Computed values

| Compound | Case | Functional | Remark | Energy change on moving the solute from a substitutional site in bulk Rh to the most stable segregation site [eV] |
|---|---|---|---|---|
| indium impurity at the CSL Σ5 (310)[001] symmetric tilt boundary in fcc rhodium | one segregated atom for every 0.91 nm² of boundary | RPBE | the same calculation in r2SCAN missed its lab check | -0.68 |